C6NbTa5 (100) surface in C2/m, 9.4 Å film / r²SCAN / density of states N(E) averaged over approximately E_F ± 0.2 eV 0.340 states/eV per atom
HfZr in P-6m2, (11-20) surface, 6.4 Å film / PBE (remark: doubtful) / density of states N(E) averaged over approximately E_F ± 0.2 eV 1.107 states/eV per atom
Ga2Li3 in R-3m / r²SCAN+D3(BJ) / density of states N(E) averaged over approximately E_F ± 0.2 eV 0.174 states/eV per atom
rock-salt ZrN in Fm-3m, (110) surface, 6.5 Å film / LDA (VWN) / density of states N(E) averaged over approximately E_F ± 0.2 eV 0.496 states/eV per atom
NbZn3, (111) film, about 9 Å thick, with Cd for the outermost Zn / PBEsol / density of states N(E) averaged over approximately E_F ± 0.2 eV 0.709 states/eV per atom
Ti2CN in R-3m, (11-20) surface, 9.1 Å film / vdW-DF2 / density of states N(E) averaged over approximately E_F ± 0.2 eV 0.485 states/eV per atom
rock-salt TiN in Fm-3m, (110) surface, 4.5 Å film / PBEsol / density of states N(E) averaged over approximately E_F ± 0.2 eV 0.562 states/eV per atom
ordered TiGe0.5Si1.5 (100) surface in C2, 8.4 Å film / r²SCAN / density of states N(E) averaged over approximately E_F ± 0.2 eV 0.415 states/eV per atom
InSn (110) surface in P4/mmm, 7.0 Å film / LDA / density of states N(E) averaged over approximately E_F ± 0.2 eV 0.457 states/eV per atom
rock-salt HfC in Fm-3m, (001) surface, 4.7 Å film / PBE / density of states N(E) averaged over approximately E_F ± 0.2 eV 0.129 states/eV per atom
AlB2, (10-11) film, about 12 Å thick, with Mn for the outermost Al / PBE / density of states N(E) averaged over approximately E_F ± 0.2 eV 0.280 states/eV per atom / DOS spin polarization near E_F -39.72 % / maximum local spin moment 3.002 μ_B
InPdSn (11-20) surface in P3m1, 5.1 Å film / revPBE (remark: doubtful) / density of states N(E) averaged over approximately E_F ± 0.2 eV 0.647 states/eV per atom
GeSiTa (0001) surface in P3_212, 11.1 Å film / PBE / density of states N(E) averaged over approximately E_F ± 0.2 eV 0.678 states/eV per atom
TiNbO4 in I-4m2, (100) surface, 7.9 Å film / PBEsol (remark: doubtful) / density of states N(E) averaged over approximately E_F ± 0.2 eV 0.275 states/eV per atom
Ti2HfCN2 in I4/mmm, (110) surface, 4.4 Å film / PBEsol / density of states N(E) averaged over approximately E_F ± 0.2 eV 0.459 states/eV per atom
PtSi2Ta (100) surface in Pmn2_1, 5.2 Å film / PBEsol / density of states N(E) averaged over approximately E_F ± 0.2 eV 0.532 states/eV per atom
vulcanite (copper monotelluride) in Pmmn / PBE+D3 / density of states N(E) averaged over approximately E_F ± 0.2 eV 0.384 states/eV per atom / Fermi velocity averaged over the Fermi surface 6.706 10⁵ m/s
NbNi3 (100) surface in Pmmn, 8.4 Å film / WC / density of states N(E) averaged over approximately E_F ± 0.2 eV 0.750 states/eV per atom
Cu2Rh (001) surface in I4/mmm, 16.4 Å film / PBE / density of states N(E) averaged over approximately E_F ± 0.2 eV 1.133 states/eV per atom
Si2Sn (110) surface in I4/mmm, 11.8 Å film / SCAN (remark: doubtful: the k-mesh, or the interpolation on it, may be too coarse) / density of states N(E) averaged over approximately E_F ± 0.2 eV 0.381 states/eV per atom
rutile WO2 in P42/mnm, (100) surface, 12.5 Å film / r²SCAN / density of states N(E) averaged over approximately E_F ± 0.2 eV 0.255 states/eV per atom
PbSr (010) surface in Cmcm, 18.3 Å film / PBE / density of states N(E) averaged over approximately E_F ± 0.2 eV 0.417 states/eV per atom
TiAu2 in I4/mmm, (001) surface, 4.2 Å film / PBE / density of states N(E) averaged over approximately E_F ± 0.2 eV 1.037 states/eV per atom / DOS spin polarization near E_F 49.41 % / maximum local spin moment 1.194 μ_B
CuO2Sn in P4mm, sheet, 2 layers / PBE+D3 (remark: doubtful) / density of states N(E) averaged over approximately E_F ± 0.2 eV 0.328 states/eV per atom